DFT results

r²SCAN predicts that tetragonal MgZrPd₆ (#123) has a bulk resistivity times mean free path along the axis where the product is largest of 15.0 ×10⁻¹⁶ Ω m². r²SCAN predicts that Mg8Ga3Sn3 (P-1) has a bulk resistivity times mean free path along the axis where the product is largest of 16.1 ×10⁻¹⁶ Ω m². r²SCAN gives tetragonal SrCu₂GaSe₄ (#121) a bulk resistivity times mean free path along the axis where the product is largest of 59.9 ×10⁻¹⁶ Ω m². r²SCAN predicts that TiNbPt2 (P4/mmm) has a bulk resistivity times mean free path along the axis where the product is largest of 8.73 ×10⁻¹⁶ Ω m² and a current spin polarisation P of 4 %.